- the reaction Rh(Cp)* + H* → Rh* + CpH* on Rh(100): rev-vdW-DF2 (remark: this method missed its lab check; only an estimate, as no saddle converged) activation barrier from the separately adsorbed reactants 1.54 eV